Computed values

With harmonic transition-state theory on rev-vdW-DF2, we obtain for the reaction Ru(CH2CHCHCH2)(PhEt)* → Ru(CH2CHCHCH2)* + PhEt* on Ru(0001) (PhEt: ethylbenzene) (remark: this method missed its lab check on barriers; a bond is so stretched that an adsorbate may be little more than its pieces) a 200 °C forward rate constant, log10(k/s⁻¹) of 9.8, a 300 °C forward rate constant, log10(k/s⁻¹) of 10.2 and a 400 °C forward rate constant, log10(k/s⁻¹) of 10.5. With harmonic transition-state theory on RPBE//rev-vdW-DF2, we obtain for the reaction Mo((CH3)3CN)2(N(CH3)2)2* → Mo((CH3)3CN)2(N(CH3)2)* + N(CH3)2* on Mo(321) precovered with 3.0 N(CH3)2 per nm² (1.67 nm² cell) (remark: the program warned about an electronic state; an adsorbed state may be short-lived; may be too fast, as any rise to the separated fragments isn't counted; the reactant is unbound in this method, so this means little) a 200 °C forward rate constant, log10(k/s⁻¹) of -59.2, a 300 °C forward rate constant, log10(k/s⁻¹) of -47.9 and a 400 °C forward rate constant, log10(k/s⁻¹) of -39.9. Calculations on the reaction Ir(CH2CHCH2)(CO)3* → Ir(CH2CHCH)(CO)3* + H* on Ir(211) precovered with 7.7 O per nm² (1.82 nm² cell) with harmonic transition-state theory on RPBE//rev-vdW-DF2 (remark: an adsorbed state may be short-lived; it may split as it lands; a lower path, on which other bonds change too, may exist; the path may rise further; only an estimate, as no saddle converged; may be too fast, as any rise to the separated fragments isn't counted; the reactant is unbound in this method, so this means little) yield a 200 °C forward rate constant, log10(k/s⁻¹) of 1.9, a 300 °C forward rate constant, log10(k/s⁻¹) of 3.8 and a 400 °C forward rate constant, log10(k/s⁻¹) of 5.1. Calculations on the reaction Rh(acac)(cod)* → Rh(CH3C(O)CHC(CH2)O)(cod)* + H* on Rh(111) precovered with 5.1 O per nm² (1.57 nm² cell, acac: acetylacetonate, cod: 1,5-cyclooctadiene) with harmonic transition-state theory on optB88-vdW//rev-vdW-DF2 (remark: the same calculation in rev-vdW-DF2 missed its lab check on clean surfaces' barriers; may be too fast, as any rise to the separated fragments isn't counted) yield a 200 °C forward rate constant, log10(k/s⁻¹) of 7.1, a 300 °C forward rate constant, log10(k/s⁻¹) of 8.1 and a 400 °C forward rate constant, log10(k/s⁻¹) of 8.8.